Computed values

formula	system	functional	remark	C_Q(¹⁷O) [MHz]
low-density amorphous InGaZnO₄ (4.75 g/cm³)	O atom (bonded to 2 In and 2 Ga at 1.99 to 2.27 Å), undefected host, quenched structure no. 5	LAK on r²SCAN geometries	such values missed their lab check; a learned potential made the glass	2.32